PBEsol on HSE06 geometries predicts that a C–N defect pair (C_Si–N_Si) in diamond cubic Si (charge 0, spin 1/2, about C3v symmetry, nucleus: Si with 4 Si at 2.35 to 2.36 Å, 6.14 Å from the atom with the most spin, mean of 3 alike) (remark: sensitive to the k-mesh; the isotropic part lacks core polarization) has a Si-29 contact hyperfine constant of -3.85 MHz and an anisotropic HF interaction constant b for ²⁹Si (defined by A∥ = a + 2b) of -1.34 MHz.